Q: What does HSE06 hybrid DFT give for neutral antisite Te on the S sublattice (site 2 of 2) in ordered ZnS0.75Te0.25 in P-4m2, No. 115 (32-atom host supercell)?
A: The computed widest gap near the Fermi level is 2.172 eV and the computed gap between filled and empty levels is 2.172 eV.

Q: What does r2SCAN meta-GGA give for a neutral N vacancy (site 1 of 5) in Ga5InN5Sb in P3m1, No. 156 (36-atom cell, chemical potentials of the pure elements)?
A: The defect formation energy is 2.68 eV.

Q: What does HSE06 hybrid DFT give for Cd5S4Se2Zn in Pmm2, No. 25?
A: The volume is 25.6 Å³ per atom.

Q: What does DFT (PBEsol) give for CuLaPdY in F-43m, No. 216?
A: The density of states within about 0.4 eV of the Fermi level is 0.782 states/eV per atom.

Task: estimate the DFT (PBEsol) result for neutral H at an interstitial site in BrPZn2 in I-42d, No. 122 (32-atom cell, chemical potentials of the pure elements).
Answer: defect formation energy 1.63 eV

Task: estimate the SevenNet-0 (machine-learned potential) result for Mo4NiTa5 in P4/mmm, No. 123.
Answer: volume 16.5 Å³ per atom

Q: What does vdW-DF3-opt2 give for a (110) slab of Ca4PbTe5 in I4/mmm, No. 139 (9.5-Å-thick slab) (remark: doubtful: it includes the strain energy of another functional's geometry)?
A: The surface energy is 0.44 J/m².

Task: estimate the DFT (PBEsol) result for the (11-20) surface of LuBiO2 in R-3m (5.1 Å film).
Answer: density of states within about 0.2 eV of the Fermi level 0.108 states/eV per atom

Q: What does r2SCAN+D3(BJ) give for Ga incorporated on the Sn sublattice (next to 6 S) in NbS5SeSn2 in P1, No. 1 (1 out of 8)?
A: The lattice constant a is 3.586 Å, the lattice constant b is 5.900 Å, the lattice constant c is 9.900 Å, the mean distance from the doped site to its 6 nearest neighbours is 2.526 Å and the change in volume per atom is -0.662 %.

Q: What does MS-B86bl give for Mg6Y2Zr in P6/mmm, No. 191?
A: The density of states within about 0.4 eV of the Fermi level is 0.818 states/eV per atom.

Q: What does r2SCAN meta-GGA give for Ti3Ir2Zn3 in P-62m?
A: The density of states within about 0.4 eV of the Fermi level is 0.586 states/eV per atom.

Q: What does MACE-MPA-0 (machine-learned potential) give for CoV8 in I4/mmm, No. 139?
A: The lowest optical phonon at the zone centre (negative if imaginary) is 129.0 cm⁻¹.

Task: estimate the TM result for hcp Ag.
Answer: density of states within about 0.4 eV of the Fermi level 0.290 states/eV per atom

Task: estimate the r2SCAN0 result for a neutral Se interstitial in Ge3Se2Sn3Te4 in P1, No. 1 (24-atom host supercell) (remark: doubtful: the k-mesh, or the interpolation on it, may be too coarse).
Answer: computed widest gap near the Fermi level 0.784 eV and computed gap between filled and empty levels 0.784 eV

Task: estimate the HSE06+D3 result for Cl6Cu2Sn in R-3, No. 148.
Answer: lattice constant a 6.411 Å, lattice constant c 18.36 Å, density 3.495 g/cm³, mean distance to the nearest neighbour 2.280 Å and mean spacing of the layers 6.120 Å

Q: What does PBEsol+D3(BJ) give for N incorporated on the S sublattice (site 1 of 6) in Hg2S6SeZn5 in Cm, No. 8 (16.7% N doping) (remark: doubtful)?
A: The net spin moment of the cell is 0.185 μB and the largest spin moment on one atom is 0.061 μB.

Q: What does mBEEF give for a (0001) slab of Ca2Pd6Si in R-3m, No. 166 (15.1-Å-thick slab)?
A: The computed band gap is 0.00 eV.

Task: estimate the r2SCAN meta-GGA result for Mg incorporated on the Au sublattice in blue gold (AuIn2) (1 out of 8).
Answer: density of states within about 0.4 eV of the Fermi level 0.334 states/eV per atom

Task: estimate the HSE06+D3 result for a two-dimensional crystal of Hf2S2Se4Ti in C2/m, No. 12 (N = 2 layers).
Answer: computed band gap 0.90 eV

Q: What does DFT-LDA give for a two-dimensional crystal of Hf2S8SnZr in C2/m, No. 12 (N = 3 layers)?
A: The ionization potential is 6.56 eV.

Task: estimate the r2SCAN meta-GGA result for InPtTh in P-62m, No. 189.
Answer: lattice constant a 7.594 Å, lattice constant c 4.196 Å, density 12.88 g/cm³, mean distance to the nearest neighbour 2.934 Å and shortest distance between two atoms 2.815 Å
Measurements on it find a = 7.535 Å (Fe2P type, along a).

Q: What does DFT (PBEsol) give for a (110) slab of Cr4FeNb5 in P4/mmm, No. 123 (4.3-Å-thick slab)?
A: The work function is 4.41 eV.

Task: estimate the TASK result for a neutral Ge vacancy in Ge2N4Sn in Fd-3m, No. 227 (28-atom host supercell).
Answer: net spin moment of the cell 4 μB and largest spin moment on one atom 0.558 μB

Task: estimate the r2SCAN meta-GGA result for Cl incorporated on the Se sublattice (site 2 of 3) in ordered CdS0.125Se0.375Te0.5 in P3m1, No. 156 (1 out of 9).
Answer: lattice constant a 4.484 Å, lattice constant c 29.20 Å, mean distance from the doped site to its 4 nearest neighbours 2.834 Å and change in volume per atom 0.864 %

Task: estimate the DFT-LDA result for ordered HfSe1.25Te0.75 in P3m1, No. 156 (remark: doubtful: the average over energy may be far from the value at the Fermi level itself, and can even change the other way).
Answer: density of states within about 0.4 eV of the Fermi level 0.235 states/eV per atom

Q: What does MACE-MPA-0 (machine-learned potential) give for a (010) slab of Co6TaTi5 in Cmmm, No. 65 (12.5-Å-thick slab)?
A: The surface energy is 1.83 J/m².

Task: estimate the r2SCAN meta-GGA result for a (010) slab of Cd2Cs2Po2S in C2/m, No. 12 (4.7-Å-thick slab).
Answer: electron affinity 2.51 eV

Q: What does PBEsol+D3(BJ) give for a neutral Al vacancy (site 2 of 3) in Al3GaIn2P6 in P3m1, No. 156 (36-atom host supercell)?
A: The computed widest gap near the Fermi level is 0.678 eV and the computed gap between filled and empty levels is 0.000 eV.

Task: estimate the DFT (PBEsol) result for N incorporated on the O sublattice in Cl4Cs2O2U in C2/m, No. 12 (12.5% N doping).
Answer: lattice constant a 11.87 Å, lattice constant b 7.591 Å, lattice constant c 5.820 Å, mean distance from the doped site to its nearest neighbour 1.792 Å and change in volume per atom -0.126 %

Task: estimate the DFT (PBEsol) result for BaCoLa2 in P-3m1, No. 164.
Answer: elastic constant C13 11.58 GPa, elastic constant C33 30.67 GPa, elastic constant C44 7.88 GPa, Poisson's ratio (Hill average) 0.309, longitudinal speed of sound in a polycrystal 2.481 km/s and transverse speed of sound in a polycrystal 1.304 km/s

Q: What does PET-OMat-S (machine-learned potential) give for a (110) slab of Ge2Pt in Pnnm, No. 58 (12.7-Å-thick slab)?
A: The surface energy is 0.86 J/m².

Task: estimate the HSEsol result for GeNi6Te2 in I4mm, No. 107.
Answer: computed band gap 0.00 eV